First-principles data

We ran r2SCAN+rVV10 on HfI4 adsorbed on a full inhibitor layer of bis(dimethylamino)dimethylsilane (bound by SiMe2(NMe2)2 → SiC6H17N2* + ½ H2; 1.9 per nm²), less one molecule per cell, on bare Ru(0001) surface (1.57 nm² supercell) (remark: not checked against measurements) and found that its adsorption energy for molecular (undissociated) adsorption, negative if favourable is -4.43 eV. We ran r2SCAN+rVV10 on dichlorobis(cyclopentadienyl)hafnium adsorbed on a full inhibitor layer of butanethiol (bound by BuSH → C4H9S* + ½ H2; 6.1 per nm²) on bare W(110) surface (1.48 nm² supercell) and found that its closest approach of the molecule's Cl to any inhibitor H atom is 2.82 Å, its Δz of the precursor's Hf from the undisturbed layer's top heavy atom, positive above it is 4.1 Å and its sum of the Bader net atomic charges over the adsorbed molecule is -0.07 e. When the reaction [C6H5O]* + HfCl4 → Cl* + [C6H5O]HfCl3 at a full inhibitor layer of phenol (bound by phenol → C6H5O* + H*; 1.7 per nm²), less one molecule per cell, on a-Si₃N₄ with 4.3 NH₂/nm² and 4.3 NH/nm² (A = 1.16 nm², P = 10 Pa) is calculated with transition-state theory on r2SCAN+rVV10 (remark: not checked against measurements; an unconfirmed saddle; its edge-sharing tetrahedra may be unusually reactive; one patch of a glass that a learned potential made; the slab has a lower form; with estimated vibrations), the log10 of the net rate per site in s⁻¹ at 150 °C, ignoring competing reactions is -14.2, the log10 of the net rate per site in s⁻¹ at 250 °C, ignoring competing reactions is -9.0 and the log10 of the net rate per site in s⁻¹ at 350 °C, ignoring competing reactions is -5.5. We ran transition-state theory on r2SCAN+rVV10 (no better than guessing on published processes) on the initial uptake of pentakis(dimethylamido)tantalum with no inhibitor on bare cubic TaN(100), distorted versus amorphous SiO2 with 4.1 OH per nm² (precursor at 10 Pa) (remark: this method missed its lab check on sticking probabilities; first steps on ideal surfaces, not a film's selectivity; one patch of a glass that a learned potential made; the slab has a lower form; this approach missed its lab check on selectivity; uptake on TaN(100) may be too high) and found that its base-10 logarithm of the TaN(100)-to-SiO₂ uptake rate ratio at 150 °C is 0.0, its base-10 logarithm of the TaN(100)-to-SiO₂ uptake rate ratio at 250 °C is 0.0 and its base-10 logarithm of the TaN(100)-to-SiO₂ uptake rate ratio at 350 °C is 0.0.